First-principles data

| crystal | symmetry | case | theory | result | lab value |
|---|---|---|---|---|---|
| hexagonal NbWS2Se2 | P-6m2, hexagonal | +1% biaxial strain in the (0001) plane | GFN1-xTB (tight binding) | average DOS within approximately ±0.2 eV of the Fermi level 0.843 states/eV per atom; ΔE vs. the undeformed cell 1.955 meV/atom; average in-plane stress (σ_xx + σ_yy)/2 (tensile > 0) 1.680 GPa | - |
| trigonal Ti2VCu3 | P3m1, trigonal | at 8 GPa | rev-vdW-DF2 | average DOS within approximately ±0.2 eV of the Fermi level 0.818 states/eV per atom | - |
| CoPt2NiSi4 | Pm | at 6 GPa | DFT (LDA) | average DOS within approximately ±0.2 eV of the Fermi level 0.283 states/eV per atom | - |
| NiAs-type CrTe | P63/mmc | +1.5% shear strain between [11-20] and [0001] | DFT-PBE | average DOS within approximately ±0.2 eV of the Fermi level 0.559 states/eV per atom; ⟨v_F⟩ 3.729 10⁵ m/s; spin polarization around the Fermi energy 41.84 %; largest local spin magnetic moment μ_spin 3.361 μ_B; ΔE vs. the undeformed cell 0.476 meV/atom; shear stress component 0.429 GPa | unstrained CrTe (NiAs type, P63/mmc): ordered moment 2.45 μB (for Cr) |